Relaxed structures from a DFT study of Al on Si's site next to Si on Hf's site in HfSiO4 (I41/amd)

They can include metastable forms and reference structures, such as a clean host or a free molecule. Learned potentials proposed many of the starting structures, and made any amorphous part.

A periodic cell (AlHf29O120Si30, charge -3), relaxed in DD-r2SCAN (26.9% exact exchange):
180
Lattice="9.8282 3.2761 8.9057 3.2761 -9.8282 -8.9057 -3.2761 9.8282 -8.9057" pbc="T T T"
O -0.015 1.218 -15.882
O 1.215 -3.272 -14.399
O 1.205 -0.004 -13.761
Hf 3.273 0.004 -13.358
Si -0.041 3.258 -13.36
O 3.28 -2.065 -12.94
O 3.256 2.063 -12.922
O 0.017 2.035 -12.317
O -0.201 4.424 -12.268
Si 3.278 -3.274 -11.879
Hf -0.002 0.005 -11.864
Si 3.265 3.283 -11.87
O -2.086 6.374 -11.633
O 4.478 0.006 -11.462
O 2.064 -0.005 -11.449
O 2.069 -3.267 -10.813
O 4.484 -3.273 -10.809
O 2.052 3.299 -10.81
O 4.475 3.28 -10.802
Si 3.288 -6.563 -10.391
Si 3.279 0.007 -10.393
Hf -0.03 3.32 -10.374
Hf 6.556 3.272 -10.391
O 6.556 -1.206 -9.977
O -0.006 1.207 -9.983
O 6.542 1.211 -9.979
O -0.062 5.223 -9.762
O 3.263 -7.755 -9.314
O 3.285 -5.342 -9.347
O 3.279 -1.203 -9.333
O 3.275 1.214 -9.325
O 3.297 5.347 -9.306
Hf 3.27 -3.275 -8.912
Si 6.555 0.004 -8.912
Hf 3.265 3.289 -8.903
Si -0.006 6.55 -8.895
Hf -3.26 9.794 -8.881
O 1.194 -3.269 -8.506
O 5.341 -3.267 -8.477
O 1.219 3.217 -8.459
O 5.343 3.275 -8.49
O 7.757 3.264 -8.486
O 5.339 -0.003 -7.854
O 5.344 -6.567 -7.836
O 1.205 0.006 -7.849
O 7.752 0.03 -7.84
O -1.194 6.536 -7.769
O 1.214 6.53 -7.809
Hf 3.274 -6.553 -7.43
Si 6.564 -3.281 -7.415
Hf 3.277 0 -7.421
Si -0.001 3.253 -7.412
Si 6.551 3.269 -7.424
Hf 3.26 6.553 -7.437
O 3.241 -4.488 -7.071
O 3.223 -2.065 -7.043
O 3.297 2.078 -6.996
O 9.824 2.071 -6.962
O 3.273 4.488 -7.018
O 6.637 -4.52 -6.403
O 6.631 -2.045 -6.396
O 6.542 2.068 -6.35
O 6.558 4.48 -6.362
O 0.002 8.634 -6.353
O 0.012 2.056 -6.329
O -0.007 4.465 -6.348
Si 3.308 -3.287 -5.979
Hf -0.006 6.551 -5.952
Hf 6.549 -6.54 -5.933
Hf 0.011 -0.008 -5.933
Hf 6.558 -0.017 -5.946
Si 3.281 3.294 -5.938
Si 9.824 3.283 -5.919
Hf 6.542 6.544 -5.949
O 2.074 0.043 -5.554
O 4.465 -6.509 -5.504
O 4.481 0.001 -5.544
O 8.619 0.016 -5.513
O 4.472 6.54 -5.533
O 8.605 6.52 -5.547
O 2.062 6.55 -5.514
O 4.644 -3.304 -5.158
O 2.066 -3.365 -4.959
O 2.065 3.325 -4.886
O 4.497 3.344 -4.887
O 8.614 3.277 -4.855
O 2.056 9.837 -4.886
O 8.621 -3.292 -4.823
Si 9.825 0.004 -4.451
Si 3.273 0.072 -4.459
Hf 0.008 3.27 -4.454
Hf 6.547 3.272 -4.453
Si 3.271 6.556 -4.457
Hf 6.49 -3.275 -4.408
O 6.591 -5.367 -4.057
O 6.579 -1.185 -4.059
O 6.512 7.715 -4.077
O 0.004 1.199 -4.028
O 6.539 1.219 -4.028
O 0 5.341 -4.032
O 6.557 5.328 -4.033
O 3.305 1.356 -3.495
O 9.837 -5.356 -3.383
O 9.841 -1.203 -3.381
O 9.82 1.209 -3.377
O 3.275 5.362 -3.377
O 3.264 7.766 -3.398
O 3.206 -1.03 -3.341
Si 2.868 -3.503 -3.137
Hf 9.854 -3.28 -2.971
Si 6.548 -0.001 -2.973
Hf 3.281 3.296 -2.959
Si 6.539 6.541 -2.969
Hf 3.299 9.83 -2.994
O 5.288 9.845 -2.654
O 5.531 -3.29 -2.618
O 11.918 -3.285 -2.56
O 1.214 3.276 -2.557
O 5.351 3.293 -2.551
O 7.76 3.277 -2.545
O 7.916 -3.272 -2.438
O 1.183 0.031 -1.875
O 5.356 0.013 -1.892
O 7.764 -0.008 -1.913
O 7.726 6.521 -1.879
O 5.324 6.556 -1.916
Si 6.619 -3.277 -1.491
Hf 3.265 -0.084 -1.515
Hf 9.823 -0.004 -1.487
Si 6.552 3.28 -1.48
Hf 3.278 6.556 -1.475
Al 6.552 9.804 -1.494
O 9.887 -4.499 -1.054
O 9.887 -2.06 -1.052
O 3.272 2.064 -1.094
O 9.821 2.068 -1.061
O 3.269 4.485 -1.047
O 3.239 -1.937 -0.813
O 6.57 -2.073 -0.402
O 6.569 2.066 -0.425
O 6.534 4.475 -0.405
O 6.547 8.567 -0.308
O 6.596 11.069 -0.335
Si 9.844 -3.28 -0.005
Hf 6.53 -0.006 -0.011
Si 3.273 3.247 -0.007
Si 9.822 3.285 -0.003
Hf 6.546 6.574 0.034
O 8.61 0 0.405
O 4.474 6.545 0.392
O 2.044 0.09 0.467
O 4.506 0.068 0.456
O 8.603 6.458 0.458
O 8.627 -3.287 1.053
O 11.039 -3.275 1.071
O 4.484 3.233 1.057
O 8.619 3.283 1.069
Si 3.275 0.022 1.486
Si 9.819 -0.002 1.472
Hf 6.544 3.277 1.477
Hf 6.569 9.824 1.464
O 6.529 -1.209 1.891
O 6.556 1.214 1.887
O 6.52 5.329 1.927
O 6.54 7.749 1.958
O 9.797 -1.221 2.522
O 9.823 1.208 2.533
O 3.271 1.214 2.583
Si 6.529 0.004 2.944
Si 6.53 6.534 3
O 5.348 3.257 3.378
O 7.763 3.271 3.388
O 7.743 -0.003 3.984
O 7.768 6.526 4.036
Hf 9.801 -0.024 4.442
Si 6.551 3.273 4.448
O 9.854 2.066 4.859
O 6.531 2.067 5.511
Si 9.83 3.263 5.943
O 8.607 3.247 6.991

A periodic cell (AlHf29O120Si30, charge -1), relaxed in r2SCAN:
180
Lattice="9.8719 3.2906 8.956 3.2906 -9.8719 -8.956 -3.2906 9.8719 -8.956" pbc="T T T"
O -0.014 1.242 -15.977
Si -0.001 0.033 -14.902
O 1.22 -3.28 -14.486
O 1.211 0.064 -13.823
Hf 3.307 0.013 -13.425
Si -0.009 3.48 -13.432
O 3.293 -2.069 -13.021
O 3.281 2.089 -13.005
O -0.054 4.815 -12.445
O 0.003 2.279 -12.339
Si 3.294 -3.292 -11.964
Hf 0.008 0.075 -11.941
Si 3.285 3.303 -11.93
O 2.089 0.032 -11.53
O 4.535 0.012 -11.533
O 2.078 -3.285 -10.888
O 4.513 -3.295 -10.891
O 2.071 3.331 -10.856
O 4.506 3.292 -10.86
Si 3.285 -6.61 -10.463
Si 3.317 0.021 -10.467
Hf 6.59 3.286 -10.452
Hf -0.005 3.368 -10.39
O 0.008 1.235 -10.052
O 6.627 1.207 -10.044
O 0 5.274 -9.84
O 3.284 -7.811 -9.378
O 3.291 -5.377 -9.414
O 3.299 -1.204 -9.409
O 3.306 1.227 -9.381
O 3.259 5.372 -9.366
Hf 3.298 -3.293 -9.034
Si 0.004 0.024 -8.968
Si 6.611 -0.006 -8.964
Hf 3.289 3.304 -8.953
Si 0.016 6.58 -8.936
O 1.217 -3.284 -8.556
O 5.371 -3.294 -8.57
O 1.233 3.224 -8.498
O 5.367 3.284 -8.537
O 7.794 3.295 -8.534
O 5.365 -6.606 -7.889
O 1.222 0.015 -7.892
O 5.378 0.011 -7.903
O 7.803 -0.011 -7.871
O -1.182 6.578 -7.813
O 1.23 6.579 -7.832
Hf 3.292 -6.599 -7.49
Si 6.568 -3.293 -7.465
Hf 3.303 0.009 -7.489
Si 6.581 3.288 -7.46
Hf 3.279 6.574 -7.465
Si 0.006 3.264 -7.441
O 3.324 -4.514 -7.145
O 3.328 -2.073 -7.143
O 3.311 2.052 -7.036
O 9.866 2.095 -6.993
O 3.298 4.485 -7.029
O 6.532 -4.501 -6.384
O 6.535 -2.082 -6.386
O 0.005 2.057 -6.355
O 6.585 2.077 -6.379
O 0.007 4.481 -6.37
O 6.576 4.504 -6.382
O -0.001 8.679 -6.374
Si 3.319 -3.294 -6.121
Hf 6.577 -6.568 -5.962
Hf 0.003 -0.011 -5.972
Hf 6.593 -0.008 -5.975
Si 3.294 3.263 -5.962
Hf 0 6.581 -5.977
Hf 6.582 6.581 -5.978
O 2.083 -0.101 -5.57
O 4.505 -0.099 -5.556
O 4.513 6.568 -5.553
O 8.658 6.677 -5.565
O 4.5 -6.478 -5.549
O 8.647 0.016 -5.541
O 2.083 6.566 -5.536
O 2.056 -3.293 -5.077
O 4.387 -3.292 -4.894
O 8.626 -3.295 -4.864
O 2.083 3.234 -4.882
O 4.503 3.245 -4.878
O 8.66 3.352 -4.864
O 2.08 9.869 -4.896
Si 3.287 -0.189 -4.48
Si 9.866 0.03 -4.476
Hf -0.014 3.273 -4.474
Hf 6.583 3.293 -4.467
Si 3.302 6.549 -4.471
Hf 6.529 -3.287 -4.424
O 6.591 -5.366 -4.062
O 6.584 -1.206 -4.069
O 0.007 1.193 -4.054
O 6.564 1.22 -4.056
O 0.004 5.354 -4.062
O 6.588 5.371 -4.056
O 6.598 7.792 -4.08
Si 2.981 -3.291 -3.6
O 3.238 -1.524 -3.492
O 9.868 -5.373 -3.399
O 9.86 -1.188 -3.395
O 3.293 1.014 -3.389
O 9.867 1.257 -3.402
O 3.303 5.323 -3.402
O 3.313 7.77 -3.401
Hf 9.843 -3.284 -2.981
Si 0.007 -0.025 -2.981
Si 6.565 0 -2.986
Hf 3.29 3.216 -2.99
Si 6.594 6.59 -2.981
Hf 3.374 9.86 -2.988
O 1.506 -3.291 -2.765
O 5.459 9.865 -2.676
O 5.337 -3.293 -2.627
O 11.939 -3.308 -2.579
O 1.213 3.251 -2.58
O 5.368 3.278 -2.569
O 7.798 3.314 -2.565
O 7.774 -3.29 -2.546
O 1.221 -0.047 -1.907
O 5.352 -0.034 -1.908
O 7.784 0.01 -1.917
O 5.375 6.583 -1.909
O 7.808 6.616 -1.907
Si 6.501 -3.292 -1.515
Hf 9.86 0.021 -1.511
Si 6.582 3.299 -1.488
Hf 3.312 6.56 -1.498
Al 6.799 9.869 -1.543
Hf 3.28 -0.079 -1.436
O 9.868 -4.505 -1.081
O 9.871 -2.069 -1.081
O 3.296 2.055 -1.097
O 9.878 2.099 -1.089
O 3.285 4.479 -1.089
O 3.328 8.651 -1.088
O 3.286 -1.987 -0.885
O 6.547 -2.082 -0.419
O 6.583 2.074 -0.425
O 6.576 4.509 -0.413
O 6.676 8.62 -0.342
O 6.671 11.117 -0.339
Si 9.864 -3.288 -0.008
Hf 6.567 -0.009 -0.011
Si 3.29 3.266 -0.01
Hf 6.589 6.622 0.031
Hf 6.587 13.116 0.025
O 8.651 0.004 0.388
O 4.5 6.57 0.426
O 2.067 0.08 0.456
O 4.512 0.063 0.45
O 8.655 6.502 0.458
O 8.653 -3.297 1.069
O 11.083 -3.293 1.066
O 4.499 3.286 1.074
O 8.662 3.307 1.067
Si 3.29 0.027 1.514
Si 9.861 -0.001 1.464
Hf 6.58 3.3 1.484
Hf 6.614 9.874 1.463
O 6.574 -1.217 1.896
O 6.581 1.22 1.9
O 6.553 5.359 1.937
O 6.559 7.794 1.954
O 9.843 -1.219 2.536
O 9.843 1.213 2.538
O 3.292 1.233 2.601
Si 6.557 0 2.963
Si 6.549 6.574 3.012
O 5.365 3.289 3.403
O 7.797 3.284 3.4
O 7.783 -0.01 4.022
O 7.774 6.57 4.078
Hf 9.81 -0.007 4.443
Si 6.582 3.287 4.476
O 9.888 2.065 4.876
O 6.592 2.068 5.548
O 8.659 3.27 7.044

A periodic cell (AlHf29O120Si30, charge -2, net moment 1 μB), relaxed in r2SCAN:
180
Lattice="9.8719 3.2906 8.956 3.2906 -9.8719 -8.956 -3.2906 9.8719 -8.956" pbc="T T T"
O -0.014 1.235 -15.978
Si -0.004 0.021 -14.907
O 1.223 -3.283 -14.487
O 1.209 0.033 -13.829
Hf 3.29 0.005 -13.434
Si -0.028 3.329 -13.446
O 3.293 -2.071 -13.018
O 3.275 2.071 -13.001
O 0.007 2.141 -12.35
O -0.146 4.588 -12.394
Si 3.294 -3.288 -11.951
Hf 0 0.031 -11.934
Si 3.284 3.294 -11.936
O -2.015 6.464 -11.685
O 2.072 0.006 -11.517
O 4.506 0.003 -11.527
O 2.078 -3.281 -10.875
O 4.507 -3.288 -10.871
O 2.06 3.323 -10.87
O 4.498 3.286 -10.858
Si 3.295 -6.593 -10.453
Si 3.295 0.009 -10.452
Hf -0.015 3.339 -10.407
Hf 6.587 3.285 -10.449
O 6.594 -1.219 -10.038
O -0.002 1.222 -10.037
O 6.589 1.21 -10.039
O -0.05 5.285 -9.901
O 3.277 -7.793 -9.369
O 3.297 -5.365 -9.397
O 3.293 -1.209 -9.383
O 3.289 1.223 -9.376
O 3.305 5.367 -9.359
Hf 3.288 -3.289 -8.98
Si -0.002 0.009 -8.96
Si 6.59 -0.003 -8.961
Hf 3.289 3.303 -8.953
Si -0.005 6.577 -8.959
Hf -3.276 9.838 -8.931
O 1.207 -3.282 -8.558
O 5.362 -3.289 -8.53
O 1.223 3.252 -8.515
O 5.366 3.284 -8.537
O 7.794 3.287 -8.535
O 5.366 -6.598 -7.882
O 1.215 0.006 -7.89
O 5.364 -0.001 -7.896
O 7.792 0.014 -7.877
O 1.219 6.552 -7.863
O -1.198 6.555 -7.826
Hf 3.29 -6.586 -7.484
Si 6.591 -3.297 -7.457
Hf 3.295 0.006 -7.463
Si 6.582 3.283 -7.462
Hf 3.273 6.578 -7.478
Si 0.002 3.273 -7.448
O 3.26 -4.509 -7.105
O 3.254 -2.074 -7.079
O 3.306 2.077 -7.042
O 9.869 2.086 -6.996
O 3.293 4.502 -7.047
O 6.638 -4.534 -6.42
O 6.626 -2.064 -6.414
O 0.011 2.062 -6.368
O 6.579 2.075 -6.381
O 0 4.486 -6.374
O 6.581 4.503 -6.391
O -0.003 8.669 -6.389
Hf 6.586 -6.571 -5.968
Si 3.363 -3.299 -6.032
Hf 0.011 -0.004 -5.968
Hf 6.588 -0.018 -5.975
Si 3.294 3.292 -5.967
Hf -0.005 6.58 -5.988
Hf 6.57 6.572 -5.981
O 2.08 0.009 -5.579
O 4.502 -0.028 -5.565
O 4.5 6.574 -5.559
O 8.644 6.586 -5.572
O 4.495 -6.521 -5.54
O 8.656 0.017 -5.546
O 2.072 6.574 -5.55
O 4.621 -3.333 -5.081
O 2.141 -3.36 -4.925
O 8.657 -3.305 -4.855
O 2.076 3.297 -4.9
O 4.512 3.311 -4.9
O 8.655 3.325 -4.873
O 2.065 9.873 -4.904
Si 3.284 -0.016 -4.473
Si 9.87 0.015 -4.476
Hf 0.003 3.284 -4.473
Hf 6.577 3.287 -4.474
Si 3.287 6.57 -4.479
Hf 6.54 -3.292 -4.419
O 6.623 -5.388 -4.076
O 6.609 -1.198 -4.076
O 0 1.202 -4.057
O 6.575 1.225 -4.053
O 0.003 5.362 -4.058
O 6.584 5.361 -4.06
O 6.569 7.774 -4.089
O 3.309 1.251 -3.457
O 9.877 -5.379 -3.399
O 3.211 -1.187 -3.384
O 9.88 -1.2 -3.397
O 9.867 1.235 -3.4
O 3.291 5.361 -3.399
O 3.286 7.79 -3.412
Si 2.832 -3.56 -3.31
Hf 9.879 -3.291 -2.987
Si 6.579 0 -2.989
Hf 3.294 3.267 -2.979
Si 6.578 6.578 -2.984
Hf 3.317 9.866 -3.001
O 5.35 9.877 -2.682
O 5.474 -3.32 -2.628
O 11.958 -3.298 -2.574
O 1.217 3.28 -2.574
O 5.373 3.298 -2.569
O 7.799 3.303 -2.563
O 7.889 -3.286 -2.497
O 1.194 0.014 -1.893
O 5.373 -0.002 -1.909
O 7.799 -0.001 -1.916
O 5.359 6.584 -1.919
O 7.788 6.585 -1.904
Si 6.598 -3.296 -1.507
Hf 3.278 -0.094 -1.527
Hf 9.866 0.004 -1.5
Si 6.583 3.296 -1.489
Hf 3.298 6.571 -1.489
Al 6.618 9.856 -1.501
O 9.901 -4.514 -1.068
O 9.906 -2.068 -1.067
O 3.289 2.061 -1.1
O 9.867 2.084 -1.078
O 3.285 4.495 -1.067
O 3.252 -1.972 -0.872
O 6.583 -2.083 -0.411
O 6.595 2.074 -0.426
O 6.574 4.502 -0.41
O 6.594 8.607 -0.319
O 6.626 11.122 -0.332
Si 9.878 -3.291 -0.005
Hf 6.558 -0.009 -0.014
Si 3.289 3.258 -0.01
Hf 6.577 6.608 0.035
O 8.649 0.002 0.412
O 4.52 0.05 0.442
O 4.498 6.57 0.4
O 2.056 0.077 0.454
O 8.651 6.512 0.451
O 8.66 -3.292 1.069
O 11.086 -3.29 1.076
O 4.506 3.257 1.066
O 8.66 3.292 1.078
Si 3.289 0.019 1.49
Si 9.869 -0.002 1.477
Hf 6.576 3.292 1.484
Hf 6.599 9.871 1.476
O 6.557 -1.22 1.896
O 6.576 1.219 1.895
O 6.56 5.353 1.933
O 6.569 7.786 1.961
O 9.868 -1.218 2.552
O 3.291 1.221 2.592
O 9.886 1.207 2.561
Si 6.547 0 2.957
Si 6.564 6.565 3.014
O 5.372 3.274 3.395
O 7.802 3.279 3.405
O 7.775 -0.007 4.005
O 7.802 6.559 4.067
Hf 9.802 -0.01 4.457
Si 6.583 3.285 4.475
O 9.894 2.067 4.887
O 6.569 2.068 5.545
Si 9.871 3.276 5.976
O 8.644 3.264 7.036

A periodic cell (AlHf29O120Si30, charge -3), relaxed in r2SCAN:
180
Lattice="9.8719 3.2906 8.956 3.2906 -9.8719 -8.956 -3.2906 9.8719 -8.956" pbc="T T T"
O -0.016 1.225 -15.973
O 1.222 -3.287 -14.483
O 1.213 -0.007 -13.838
Hf 3.287 0.004 -13.433
Si -0.038 3.27 -13.435
O 3.295 -2.072 -13.016
O 3.271 2.07 -12.997
O 0.018 2.036 -12.389
O -0.188 4.442 -12.332
Si 3.292 -3.289 -11.946
Hf -0.002 0.003 -11.931
Si 3.28 3.297 -11.937
O -2.094 6.418 -11.699
O 2.07 -0.006 -11.516
O 4.5 0.006 -11.529
O 2.076 -3.281 -10.872
O 4.506 -3.288 -10.869
O 2.06 3.312 -10.868
O 4.497 3.296 -10.861
Si 3.293 0.007 -10.452
Si 3.302 -6.592 -10.45
Hf -0.028 3.336 -10.435
Hf 6.585 3.286 -10.45
O 6.584 -1.214 -10.035
O -0.005 1.215 -10.041
O 6.571 1.218 -10.037
O -0.059 5.248 -9.825
O 3.278 -7.792 -9.365
O 3.299 -5.363 -9.397
O 3.293 -1.211 -9.384
O 3.29 1.221 -9.375
O 3.308 5.369 -9.358
Hf 3.286 -3.29 -8.962
Si 6.583 0.004 -8.963
Hf 3.28 3.303 -8.954
Si -0.006 6.58 -8.946
Hf -3.275 9.837 -8.929
O 1.202 -3.284 -8.555
O 5.363 -3.282 -8.528
O 1.227 3.233 -8.508
O 5.364 3.29 -8.539
O 7.794 3.278 -8.535
O 5.366 -6.597 -7.88
O 1.212 0.008 -7.891
O 5.361 -0.002 -7.896
O 7.789 0.029 -7.883
O 1.221 6.561 -7.853
O -1.201 6.567 -7.814
Hf 3.289 -6.582 -7.472
Si 6.593 -3.295 -7.458
Hf 3.291 0 -7.463
Si -0.001 3.268 -7.454
Si 6.58 3.283 -7.465
Hf 3.275 6.581 -7.479
O 3.259 -4.51 -7.111
O 3.242 -2.072 -7.085
O 3.288 4.509 -7.059
O 3.311 2.084 -7.037
O 9.868 2.078 -7.004
O 6.663 -4.542 -6.438
O 6.659 -2.052 -6.431
O 0.012 2.064 -6.363
O 6.57 2.075 -6.384
O -0.007 4.488 -6.383
O 6.588 4.502 -6.395
O 0.002 8.669 -6.388
Hf 6.578 -6.569 -5.967
Si 3.322 -3.3 -6.013
Hf 0.011 -0.008 -5.967
Hf 6.587 -0.017 -5.979
Si 3.295 3.308 -5.971
Si 9.867 3.296 -5.952
Hf -0.007 6.581 -5.984
Hf 6.572 6.574 -5.982
O 2.081 0.038 -5.585
O 4.503 -0.003 -5.575
O 4.495 6.569 -5.566
O 8.643 6.552 -5.579
O 4.488 -6.539 -5.539
O 8.655 0.016 -5.546
O 2.069 6.578 -5.548
O 4.661 -3.316 -5.175
O 2.068 -3.371 -4.992
O 2.071 3.34 -4.912
O 8.649 3.289 -4.881
O 4.518 3.357 -4.913
O 2.063 9.88 -4.913
O 8.655 -3.307 -4.849
Si 9.869 0.003 -4.476
Si 3.288 0.068 -4.482
Hf 0.007 3.285 -4.478
Hf 6.576 3.287 -4.478
Si 3.286 6.585 -4.482
Hf 6.517 -3.29 -4.432
O 6.619 -5.388 -4.081
O 6.608 -1.193 -4.083
O 0.004 1.207 -4.052
O 6.567 1.226 -4.053
O 0 5.363 -4.057
O 6.587 5.35 -4.058
O 6.543 7.754 -4.1
O 3.318 1.359 -3.511
O 9.881 -5.378 -3.4
O 9.885 -1.211 -3.399
O 3.222 -1.046 -3.356
O 9.864 1.215 -3.395
O 3.289 5.383 -3.395
O 3.278 7.802 -3.416
Si 2.888 -3.501 -3.148
Hf 9.897 -3.295 -2.988
Si 6.577 -0.001 -2.99
Hf 3.295 3.309 -2.977
Si 6.569 6.571 -2.986
Hf 3.313 9.873 -3.012
O 5.307 9.888 -2.668
O 5.546 -3.304 -2.636
O 11.969 -3.3 -2.576
O 1.221 3.291 -2.573
O 5.372 3.308 -2.568
O 7.796 3.291 -2.562
O 7.951 -3.288 -2.454
O 1.191 0.03 -1.884
O 5.377 0.012 -1.901
O 7.8 -0.009 -1.922
O 5.346 6.586 -1.925
O 7.764 6.552 -1.888
Si 6.645 -3.292 -1.501
Hf 3.279 -0.084 -1.523
Hf 9.867 -0.004 -1.495
Si 6.581 3.295 -1.489
Hf 3.293 6.585 -1.484
Al 6.579 9.849 -1.501
O 9.931 -4.521 -1.061
O 9.931 -2.068 -1.06
O 3.287 2.07 -1.102
O 9.864 2.074 -1.068
O 3.284 4.507 -1.055
O 3.254 -1.948 -0.829
O 6.595 -2.08 -0.404
O 6.598 2.073 -0.426
O 6.563 4.497 -0.406
O 6.579 8.605 -0.31
O 6.625 11.121 -0.334
Si 9.888 -3.295 -0.005
Hf 6.559 -0.006 -0.011
Si 3.288 3.262 -0.008
Si 9.866 3.3 -0.004
Hf 6.576 6.604 0.035
O 8.647 -0.001 0.405
O 4.496 6.574 0.393
O 2.052 0.089 0.467
O 4.528 0.067 0.457
O 8.639 6.489 0.459
O 8.663 -3.302 1.06
O 11.09 -3.289 1.08
O 4.506 3.247 1.065
O 8.655 3.299 1.077
Si 3.29 0.022 1.495
Si 9.862 -0.002 1.481
Hf 6.574 3.292 1.485
Hf 6.597 9.868 1.474
O 6.56 -1.217 1.899
O 6.586 1.222 1.896
O 6.548 5.351 1.936
O 6.568 7.785 1.967
O 9.839 -1.229 2.538
O 9.864 1.217 2.548
O 3.286 1.221 2.599
Si 6.558 0.004 2.961
Si 6.558 6.563 3.017
O 5.369 3.272 3.395
O 7.8 3.287 3.405
O 7.78 -0.003 4.009
O 7.804 6.555 4.06
Hf 9.846 -0.022 4.467
Si 6.58 3.288 4.473
O 9.895 2.074 4.884
O 6.56 2.075 5.544
Si 9.873 3.278 5.977
O 8.643 3.261 7.034
